compound & space group & system & theory & remark & calculated band-gap energy [eV] & measured \\
\hline
half-Heusler TiCoSb & F-43m & +2.4% uniaxial strain along [110] & LAK & - & 1.15 & - \\
Sc6Se2Te7 & C2/m & - & HSE06 & - & 1.37 & - \\
Ge2STe & Pm & +0.8% biaxial strain in the (100) plane & LDA (VWN) & - & 0.28 & - \\
GaB5P3As3 & P3m1 & +1% uniaxial strain along [0001] & WC & - & 0.00 & - \\
SnSiO₄ & P321, No. 150 & - & PBE & - & 2.31 & - \\
HfSi3C4 & P3m1 & - & LDA & - & 0.84 & - \\
Cs₅Sr₂As₃ & I4/mmm, No. 139 & +1.5% biaxial strain parallel to (100), zero out-of-plane strain & LAK & - & 0.41 & - \\
Sb₂Se₂Te & - & isolated sheet, under an in-plane biaxial strain of +3% & HSE06@PBE & - & 0.83 & - \\
zincblende cadmium monosulfide & F4̄3m, No. 216 & +3% [001] uniaxial strain, lateral dimensions fixed & B3LYP & - & 2.27 & unstrained CdS (zincblende, F-43m): band gap = 2.4 eV (300 K, direct) \\
GeSi3C3Sn & C2 & +3% biaxial strain in the (001) plane & PBEsol0 & - & 1.61 & - \\
HfZrSi₂O₈ & Amm2, No. 38 & P = 3 GPa & PBE+D3(BJ) & - & 2.57 & - \\
β-stannous selenide & - & (010) in-plane biaxial strain of +1.6% & r2SCAN+rVV10 & doubtful & 0.77 & unstrained SnSe (orthorhombic distorted rocksalt): band gap = 0.9 eV \\
ScGaTe₂H₂ & Pmm2, No. 25 & - & LDA & - & 0.00 & - \\
InGa3Al2N6 & Cm & - & HSE06@PBE & - & 3.00 & - \\
dibismuth tritelluride (Bi₂Te₃) & R3̄m, No. 166 & - & LDA & - & 0.17 & band gap = 0.13 eV (trigonal) \\
strontium hydride fluoride (SrHF) & F4̄3m, No. 216 & with the lattice vectors of BaHF & HSE06 & - & 5.66 & - \\
SnTiO₄ & F4̄3m, No. 216 & - & PBEsol & doubtful & 3.89 & - \\
Sr2ZrHfO6 & Amm2 & - & HSE06@PBE & - & 5.46 & - \\
Zr3Ti3Hg2 & R32 & -1% biaxial strain in the (10-10) plane & LDA & - & 0.00 & - \\
orthorhombic perovskite barium metatitanate & - & - & PBEsol & - & 2.15 & BaTiO3 (tetragonal perovskite): band gap = 3.2 eV (approximate value) \\
AuSbV₂O₇ & C2, No. 5 & (001) in-plane biaxial strain of +1.5% & PBEsol & - & 1.85 & - \\
molybdenum(IV) telluride (MoTe₂) & - & isolated sheet & HSE06@PBE & - & 1.58 & - \\
TaNb₃Co₈ & R3m, No. 160 & +1.6% [0001] uniaxial strain, lateral dimensions fixed & PBE & - & 0.00 & - \\
LaCr₂BO₆ & R32, No. 155 & - & HSE06 & - & 3.99 & - \\
hexagonal tungsten silicide & P6₂22, No. 180 & - & r²SCAN & doubtful: the gap is so narrow that the bands may be crossed or inverted & 0.13 & WSi2 (hexagonal, P6222): band gap = 0.4 eV (film, from temperature dependence of resistivity, resistivity versus temperature) \\
Cs₂AgGaCl₆ & Fm3̄m, No. 225 & - & HSE06 & - & 2.15 & - \\
CrNiSe₂ & P3̄m1, No. 164 & uniaxial strain ε = +0.8% along [11̄00] & HSEsol & - & 0.00 & - \\
MnFePd & I4mm, No. 107 & with the lattice vectors of MnFeNi & vdW-DF-cx & - & 0.00 & - \\
LaBiAl₂O₆ & I4̄2m, No. 121 & - & PBE & - & 2.55 & - \\
La₂ScIn₉ & P3̄m1, No. 164 & (0001) in-plane biaxial strain of +3% & PBE & - & 0.00 & - \\
WMoN₂ & P3̄m1, No. 164 & uniaxial strain ε = -1.5% along [0001] & PBEsol & - & 0.00 & - \\
Al₂NP & R3m, No. 160 & (112̄0) in-plane biaxial strain of -1% & LDA & - & 0.00 & - \\